First-principles data

* a-In-Zn-O (cation ratio In:Zn = 5:1), O atom (bonded to 3 In; 3.73 Å from the defect) at interstitial H (charge -1; as H on metal; nearest metals Zn at 1.7 Å, In at 2.0 Å, Zn at 2.5 Å, Zn at 3.2 Å and In at 3.3 Å): r²SCAN (remark: such values missed their lab check; a learned potential made the glass; usually not the lowest form at this charge) ¹⁷O C_Q 3.98 MHz, quadrupolar asymmetry parameter ηQ 0.53
* amorphous Ga-Zn oxide (Ga:Zn = 2:1), O atom (bonded to 2 Ga and 1 Zn; 3.40 Å from the defect) at an O vacancy holding one H (charge +1; as H on metal; the missing O was bonded to 2 Ga and 1 Zn; nearest metals Ga at 1.7 Å, Zn at 1.8 Å, Ga at 3.0 Å, Zn at 3.3 Å and Ga at 3.5 Å): LAK on r²SCAN geometries (remark: such values missed their lab check; a learned potential made the glass) ¹⁷O C_Q 5.17 MHz
* amorphous indium gallium zinc oxide with an atomic ratio of In:Ga:Zn = 2:1:3, O atom (bonded to 1 In, 1 Ga and 1 Zn at 1.83 to 2.17 Å), defect-free quenched configuration #7: r²SCAN (remark: such values missed their lab check; a learned potential made the glass) ¹⁷O C_Q 3.34 MHz, quadrupolar asymmetry parameter ηQ 0.45
* amorphous In-Zn oxide (In:Zn = 1:2), O atom (bonded to 1 In and 3 Zn; 2.73 Å from the defect) at an O vacancy holding one H (charge +1; as H on metal; the missing O was bonded to 1 In and 3 Zn; nearest metals Zn at 1.7 Å, Zn at 2.0 Å, Zn at 2.3 Å, In at 2.8 Å and In at 3.1 Å): LAK on r²SCAN geometries (remark: such values missed their lab check; a learned potential made the glass; includes a lasting rearrangement of the glass; the sign means little, as η is near 1) ¹⁷O C_Q -2.34 MHz
* amorphous In-Ga oxide (In:Ga = 1:5), O atom (bonded to 2 Ga; 4.00 Å from the defect) at an O vacancy (charge 0; the missing O was bonded to 4 Ga; nearest metals Ga at 1.9 Å, Ga at 1.9 Å, Ga at 2.4 Å, Ga at 2.8 Å and Ga at 3.1 Å): LAK on r²SCAN geometries (remark: such values missed their lab check; a learned potential made the glass; includes a lasting rearrangement of the glass; the sign means little, as η is near 1) ¹⁷O C_Q -3.28 MHz
* amorphous In-Ga-Zn oxide (In:Ga:Zn = 1:4:1), O atom (bonded to 1 In and 2 Ga; 3.38 Å from the defect) at an O vacancy (charge 0; the missing O was bonded to 3 In and 1 Ga; nearest metals Ga at 1.6 Å, In at 1.8 Å, In at 2.6 Å, In at 2.7 Å and Ga at 3.2 Å): HSE06 on r²SCAN geometries (remark: such values missed their lab check; a learned potential made the glass) ¹⁷O C_Q 6.54 MHz
* amorphous In-Ga-Zn oxide (In:Ga:Zn = 2:1:2), O atom (bonded to 1 In, 2 Ga and 1 Zn; 2.68 Å from the defect) at interstitial H (charge -1; as H on metal; nearest metals Zn at 1.7 Å, Zn at 1.8 Å, In at 3.0 Å, Ga at 3.0 Å and In at 3.2 Å): r²SCAN (remark: such values missed their lab check; a learned potential made the glass; usually not the lowest form at this charge) ¹⁷O C_Q -2.15 MHz, quadrupolar asymmetry parameter ηQ 0.82
* a-In-Zn-O (cation ratio In:Zn = 2:1), O atom (bonded to 3 In and 1 Zn; 3.78 Å from the defect) at interstitial H (charge -1; as H on metal; nearest metals In at 1.8 Å, In at 1.8 Å, In at 3.2 Å, In at 3.5 Å and In at 3.6 Å): r²SCAN (remark: such values missed their lab check; a learned potential made the glass; usually not the lowest form at this charge; includes a lasting rearrangement of the glass; the sign means little, as η is near 1) ¹⁷O C_Q 2.08 MHz, quadrupolar asymmetry parameter ηQ 0.93
* a-In-Ga-O (cation ratio In:Ga = 1:1), O atom (bonded to 3 In; 3.82 Å from the defect) at an O vacancy (charge +2; the missing O was bonded to 3 In and 1 Ga; nearest metals In at 2.4 Å, In at 2.4 Å, Ga at 2.5 Å, In at 2.6 Å and Ga at 3.1 Å): HSE06 on r²SCAN geometries (remark: such values missed their lab check; a learned potential made the glass; includes a lasting rearrangement of the glass) ¹⁷O C_Q 3.45 MHz
* a-In-Zn-O (cation ratio In:Zn = 1:5), O atom (bonded to 2 In and 2 Zn; 3.36 Å from the defect) at interstitial H (charge -1; as a hydroxyl; nearest metals Zn at 2.4 Å, Zn at 2.4 Å, Zn at 2.7 Å, Zn at 2.7 Å and Zn at 3.0 Å): LAK on r²SCAN geometries (remark: such values missed their lab check; a learned potential made the glass; it may ionize in a larger cell; metals trap two of the electrons, and in HSE06 such forms are almost never as stable as charge +1; includes a lasting rearrangement of the glass) ¹⁷O C_Q 1.50 MHz
* amorphous indium gallium zinc oxide with an atomic ratio of In:Ga:Zn = 3:1:1, O atom (bonded to 2 In and 2 Ga; 3.82 Å from the defect) at interstitial H (charge -1; as a hydroxyl; nearest metals Ga at 2.6 Å, Ga at 2.7 Å, In at 2.7 Å, In at 2.8 Å and In at 3.2 Å): LAK on r²SCAN geometries (remark: such values missed their lab check; a learned potential made the glass; metals trap two of the electrons, and in HSE06 such forms are almost never as stable as charge +1) ¹⁷O C_Q 4.54 MHz
* a-In-Ga-O (cation ratio In:Ga = 2:1), O atom (bonded to 1 In and 2 Ga at 1.85 to 2.30 Å), defect-free quenched configuration #5: r²SCAN (remark: such values missed their lab check; a learned potential made the glass) ¹⁷O C_Q 5.01 MHz, quadrupolar asymmetry parameter ηQ 0.43
* amorphous In-Ga-Zn oxide (In:Ga:Zn = 2:3:1), O atom (bonded to 1 In, 2 Ga and 1 Zn; 3.43 Å from the defect) at an O vacancy (charge 0; the missing O was bonded to 2 In and 2 Ga; nearest metals Ga at 1.6 Å, In at 2.0 Å, In at 2.2 Å, Ga at 2.2 Å and Zn at 3.5 Å): r²SCAN (remark: such values missed their lab check; a learned potential made the glass) ¹⁷O C_Q -2.86 MHz, quadrupolar asymmetry parameter ηQ 0.55
* low-density amorphous InGaZnO4 (4.75 g/cm³), O atom (bonded to 2 Ga and 1 Zn; 3.58 Å from the defect) at interstitial H (charge +1; as a hydroxyl; nearest metals Ga at 2.4 Å, Zn at 2.6 Å, In at 2.7 Å, Ga at 3.2 Å and Zn at 3.3 Å): LAK on r²SCAN geometries (remark: such values missed their lab check; a learned potential made the glass; includes a lasting rearrangement of the glass; the sign means little, as η is near 1) ¹⁷O C_Q 4.12 MHz
* amorphous Ga-Zn oxide (Ga:Zn = 1:1), O atom (bonded to 2 Ga and 1 Zn; 2.22 Å from the defect) at an O vacancy (charge +2; the missing O was bonded to 2 Ga and 2 Zn; nearest metals Ga at 1.8 Å, Ga at 2.0 Å, Zn at 2.1 Å, Zn at 2.6 Å and Zn at 3.4 Å): HSE06 on r²SCAN geometries (remark: such values missed their lab check; a learned potential made the glass; the sign means little, as η is near 1) ¹⁷O C_Q 5.51 MHz
* amorphous indium gallium zinc oxide with an atomic ratio of In:Ga:Zn = 3:1:2, O atom (bonded to 3 In and 1 Ga; 3.21 Å from the defect) at an O vacancy holding one H (charge -1; as H on metal; the missing O was bonded to 1 In and 2 Zn; nearest metals Zn at 1.8 Å, In at 1.9 Å, Zn at 1.9 Å, In at 3.1 Å and Ga at 3.5 Å): LAK on r²SCAN geometries (remark: such values missed their lab check; a learned potential made the glass; it may ionize in a larger cell; metals trap two of the electrons, and in HSE06 such forms are almost never as stable as charge +1) ¹⁷O C_Q -2.65 MHz
* amorphous indium gallium zinc oxide with an atomic ratio of In:Ga:Zn = 1:2:1, O atom (of a hydroxyl; neighbours Zn at 1.93 Å (which has 6 O), Zn at 2.02 Å (5 O); H at 0.967 Å; 0.97 Å from the defect) at interstitial H (charge -1; as a hydroxyl; nearest metals Zn at 2.3 Å, Zn at 2.4 Å, Zn at 2.6 Å, Ga at 2.8 Å and Ga at 3.5 Å): LAK on r²SCAN geometries (remark: such values missed their lab check; a learned potential made the glass; metals trap two of the electrons, and in HSE06 such forms are almost never as stable as charge +1; includes a lasting rearrangement of the glass) ¹⁷O C_Q -7.79 MHz, quadrupolar asymmetry parameter ηQ 0.62
* a-In-Ga-O (cation ratio In:Ga = 3:1), O atom (bonded to 1 In and 2 Ga; to 2 In and 2 Ga without the defect; 3.15 Å from the defect) at an O vacancy (charge +2; the missing O was bonded to 2 In and 1 Ga; nearest metals Ga at 2.1 Å, In at 2.5 Å, In at 2.7 Å, In at 3.1 Å and In at 3.2 Å): LAK on r²SCAN geometries (remark: such values missed their lab check; a learned potential made the glass) ¹⁷O C_Q 3.85 MHz
* amorphous indium gallium zinc oxide with an atomic ratio of In:Ga:Zn = 4:1:1, O atom (bonded to 3 In and 1 Zn at 2.07 to 2.19 Å), defect-free quenched configuration #5: HSE06 on r²SCAN geometries (remark: such values missed their lab check; a learned potential made the glass; the sign means little, as η is near 1) ¹⁷O C_Q 2.16 MHz
* a-Ga-Zn-O (cation ratio Ga:Zn = 5:1), O atom (bonded to 3 Ga; 3.81 Å from the defect) at an O vacancy holding one H (charge -1; as H on metal; the missing O was bonded to 2 Ga and 2 Zn; nearest metals Zn at 1.6 Å, Ga at 1.8 Å, Ga at 2.1 Å, Zn at 2.2 Å and Ga at 3.2 Å): HSE06 on r²SCAN geometries (remark: such values missed their lab check; a learned potential made the glass; metals trap two of the electrons) ¹⁷O C_Q 5.80 MHz
* amorphous indium gallium zinc oxide with an atomic ratio of In:Ga:Zn = 5:1:3, O atom (bonded to 3 In; to 3 In and 1 Zn without the defect; 1.77 Å from the defect) at an O vacancy (charge +2; the missing O was bonded to 3 In and 1 Zn; nearest metals Zn at 2.1 Å, In at 2.5 Å, In at 2.6 Å, In at 2.8 Å and Zn at 3.1 Å): LAK on r²SCAN geometries (remark: such values missed their lab check; a learned potential made the glass; includes a lasting rearrangement of the glass) ¹⁷O C_Q 4.55 MHz
* amorphous indium gallium zinc oxide with an atomic ratio of In:Ga:Zn = 1:3:2, O atom (bonded to 1 Ga and 2 Zn; 2.31 Å from the defect) at an O vacancy with one H 2.6 Å away (charge -1; as H on metal; the missing O was bonded to 1 Ga and 3 Zn; the metals nearest to the vacant site are Ga at 1.5 Å, Zn at 1.7 Å, Zn at 1.8 Å, Zn at 3.0 Å and Ga at 3.3 Å): HSE06 on r²SCAN geometries (remark: such values missed their lab check; a learned potential made the glass; metals trap two of the electrons, and in HSE06 such forms are almost never as stable as charge +1) ¹⁷O C_Q 4.86 MHz
* a-In-Zn-O (cation ratio In:Zn = 1:3), O atom (bonded to 1 In and 3 Zn; 2.99 Å from the defect) at an O vacancy (charge +2; the missing O was bonded to 2 In and 1 Zn; nearest metals In at 2.4 Å, In at 2.4 Å, Zn at 2.7 Å, Zn at 3.0 Å and Zn at 3.4 Å): LAK on r²SCAN geometries (remark: such values missed their lab check; a learned potential made the glass) ¹⁷O C_Q 2.32 MHz
* amorphous indium gallium zinc oxide with an atomic ratio of In:Ga:Zn = 5:1:6, O atom (bonded to 2 In, 1 Ga and 1 Zn at 1.82 to 2.19 Å), defect-free quenched configuration #7: HSE06 on r²SCAN geometries (remark: such values missed their lab check; a learned potential made the glass; the sign means little, as η is near 1) ¹⁷O C_Q -2.23 MHz